At the HSE06 level, Ti3VO8 [C222] shows a calculated least direct gap of 2.84 eV.
At the HSE06 level, AgC$_{2}$O$_{2}$ [P2$_{1}$/c, monoclinic] shows a calculated least direct gap of 2.86 eV and a calculated band gap with spin-orbit coupling of 2.77 eV.
At the HSE06 level, Rb$_{2}$LiUBr$_{6}$ [Fm-3m, cubic] shows a calculated least direct gap of 2.87 eV.
At the HSE06 level, YAgOS [R-3m, rhombohedral] shows a calculated least direct gap of 2.08 eV and a calculated band gap with spin-orbit coupling of 2.05 eV.